Computed values

formula, symmetry, theory, result
Bi3In5, I4/mcm, r2SCAN+rVV10, mean Bader charge (In) 0.22 e; mean Bader charge (Bi) -0.36 e
Ag6SrBa2, P6/mmm, r2SCAN, colour CIELAB (L*) 82; colour CIELAB (a*) -3; colour CIELAB (b*) 5; colour CIELAB (C*) 6
Sn2Pd8Hf, C2/m, r2SCAN, reflectance (450 nm) 52 %; reflectance (550 nm) 53 %; reflectance (633 nm) 53 %; reflectance (650 nm) 53 %
α-eucryptite (AlLiSiO4), -, HSE06, theoretical least direct gap 7.14 eV; theoretical band gap with spin-orbit coupling 7.03 eV